Computed values

| formula | case | theory | remark | result |
|---|---|---|---|---|
| gas-phase Sn(N(CH₃)₂)4 + CH₃ -> Sn(CH₃NCH₂)(N(CH₃)₂)3 + CH₄ | - | ωB97X-D3(BJ) | - | first product's Hirshfeld charge on tin 0.67 e; length of the newly formed C–H bond in the second product 1.10 angstrom; Mayer bond order of the second product's new carbon–hydrogen bond 1.00; Hirshfeld charge at the C center of the second product -0.17 e |
| α-quartz SiO₂ | Cu-Zr pair (Cuᵢ–Zr_Si), charge 0, spin 1/2, about C1 symmetry, nucleus: O with 1 Si at 1.59 Å and 1 Zr at 1.94 Å, 4.05 Å from the atom with the most spin | DD-PBE0 on HSE06 geometries | this charge is never the stable one | isotropic ¹⁷O HFCC -13.4 MHz; electron–nuclear dipolar coupling constant T for ¹⁷O (A∥ = A_iso + 2T) -0.84 MHz; ¹⁷O CQ -2.76 MHz; Voronoi atomic spin population ρ 0.008 electrons |